Computed values

| compound | space group | system | method | net spin on all the Al atoms [electrons] | net spin on all the Cu atoms [electrons] | net spin on all the O atoms [electrons] |
|---|---|---|---|---|---|---|
| α-Al2O3 | R-3c | Cu on Al's site, charge -1, spin 1/2, about C1 symmetry | HSE | 0.00 | 0.78 | 0.21 |